Calculated properties

- bare Co(0001), Cl atom (bonded to Mo, and to 3 Co of the surface; one of 2 alike) of intact adsorbed MoCl5, coverage 1.19 per nm²: RPBE ΔSCF on r²SCAN+rVV10 geometries (remark: its lab check passed, but had no case like this; at best metastable, as a reacted form is lower) core-level Cl 2p3/2 binding energy (from the Fermi level, calibrated to one measured line) 199.00 eV
- (111) surface of iridium with 25% of its fcc hollows occupied by oxygen in a 2×2 superstructure, Cl atom (bonded to 2 Ir of the surface) of reacted Cl2 (split into 2 × Cl (on Ir)), coverage 0.98 per nm²: PBEsol ΔSCF on r²SCAN+rVV10 geometries (remark: other products may be lower) core-level Cl 2p3/2 binding energy (from the Fermi level, calibrated to one measured line) 198.12 eV
- bare (-111) surface of monoclinic HfO2, Cl atom (bonded to O of the surface) of reacted Cl2 (split into Cl (on O) and Cl (on Hf)), coverage 0.76 per nm²: r²SCAN ΔSCF on r²SCAN+rVV10 geometries (remark: its lab check passed, but had no case like this; other products may be lower; less sure, as electrons probably drifted into a level that the hole pulls down) core-level Cl 2p3/2 binding energy (from the vacuum level of the adsorbate-free surface, calibrated to one measured line) 205.90 eV
- bare Si(100), with buckled dimers (p(2×2)), Cl atom (bonded to Si of the surface; 1.7 Å above the adsorbate-free surface's top heavy atom; one of 2 alike) of reacted InCl3 (split into In (on Si) and 3 × Cl (on Si)), coverage 0.85 per nm²: HSE06 ΔSCF on r²SCAN+rVV10 geometries (remark: its lab check passed, but had no case like this; other products may be lower) core-level Cl 2p3/2 binding energy (from the vacuum level of the adsorbate-free surface, calibrated to one measured line) 204.03 eV
- clean amorphous InGaZnO4 surface, Cl atom (bonded to Si, and to Zn of the surface) of intact adsorbed Si2Cl6, coverage 0.86 per nm²: HSE06 ΔSCF on r²SCAN+rVV10 geometries (remark: its lab check passed, but had no case like this; one small patch, and a learned potential made the glass; at best metastable, as a reacted form is lower) core-level Cl 2p3/2 binding energy (from the vacuum level of the adsorbate-free surface, calibrated to one measured line) 205.91 eV
- uncovered (0001) face of ruthenium, Cl atom (in ClSi; bonded to Si) of reacted SiCl2 (split into ClSi (on Ru) and Cl (on Ru)), coverage 0.99 per nm²: RPBE ΔSCF on r²SCAN+rVV10 geometries (remark: its lab check passed, but had no case like this; other products may be lower) core-level Cl 2p3/2 binding energy (from the Fermi level, calibrated to one measured line) 198.90 eV
- amorphous Al2O3 with 7.2 OH per nm², Cl atom (bonded to Si; one of 2 alike) of intact adsorbed SiCl2, coverage 0.90 per nm²: HSE06 ΔSCF on r²SCAN+rVV10 geometries (remark: its lab check passed, but had no case like this; one small patch, and a learned potential made the glass; the surface is metastable, as it has a lower form; at best metastable, as a reacted form is lower; a bond of the surface opens) core-level Cl 2p3/2 binding energy (from the vacuum level of the adsorbate-free surface, calibrated to one measured line) 203.84 eV
- clean C54-TiSi2(001) slab, Cl atom (in Cl3Si; bonded to Si, and to Ti of the surface; one of 2 alike) of reacted SiCl4 (split into Cl3Si (on Si and Ti) and Cl (on Ti)), coverage 0.64 per nm²: RPBE ΔSCF on r²SCAN+rVV10 geometries (remark: its lab check passed, but had no case like this; the thin slab distorts; the surface is metastable, as it has a lower form; other products may be lower) core-level Cl 2p3/2 binding energy (from the Fermi level, calibrated to one measured line) 200.08 eV
- bare CoSi2(111), ending in a Si-Co-Si trilayer, Cl atom (bonded to In) of intact adsorbed InCl3, coverage 0.91 per nm²: r²SCAN ΔSCF on r²SCAN+rVV10 geometries (remark: its lab check passed, but had no case like this; at best metastable, as a reacted form is lower; a charge-transfer final state, so the main line may lie higher) core-level Cl 2p3/2 binding energy (from the Fermi level, calibrated to one measured line) 198.23 eV
- bare Cu(111), Cl atom (bonded to 3 Cu of the surface) of reacted Si2Cl6 (split into Cl5Si2 (on Cu) and Cl (on Cu)), coverage 1.14 per nm²: RPBE ΔSCF on r²SCAN+rVV10 geometries (remark: its lab check passed, but had no case like this; other products may be lower) core-level Cl 2p3/2 binding energy (from the Fermi level, calibrated to one measured line) 198.34 eV
- gaseous trichlorosilane (SiHCl3), Cl atom (bonded to Si; one of 3 alike), isolated molecule: r²SCAN ΔSCF on r²SCAN+rVV10 geometries core-level Cl 2p3/2 binding energy (from the vacuum level, calibrated to one measured line) 206.60 eV, core-level Cl 2p3/2 binding-energy shift (relative to Cl bonded to H in gaseous HCl) -0.79 eV, initial-state part of the Cl 2p3/2 shift (relative to Cl bonded to H in gaseous HCl) 0.25 eV, final-state (screening) part of the Cl 2p3/2 shift (relative to Cl bonded to H in gaseous HCl) -1.04 eV
- bare Al(111), Cl atom (bonded to Ti; one of 2 alike) of intact adsorbed TiCl4, coverage 0.91 per nm²: RPBE ΔSCF on r²SCAN+rVV10 geometries (remark: its lab check passed, but had no case like this) core-level Cl 2p3/2 binding energy (from the Fermi level, calibrated to one measured line) 198.03 eV